First-principles data

We ran LDA on PdO2F2 (space group P-1) (+1.6% biaxial strain in the (100) plane) and found that its electron effective mass m* is 1.89 m_0.

When tetragonal SrCu₂O₂ (space group I4₁/amd, No. 141) is calculated with LDA (remark: doubtful: the result may owe much to the strain of another method's geometry), the electron effective mass m* is 1.35 m_0.

We ran HSE06 on monoclinic BaNa₂GeSSe₃ (space group Cm, No. 8) (+2% biaxial strain in the (001) plane) and found that its electron effective mass m* is 0.47 m_0.

We ran HSE06 on rhombohedral KHI₂ (space group R3̄m, No. 166) and found that its electron effective mass m* is 0.42 m_0.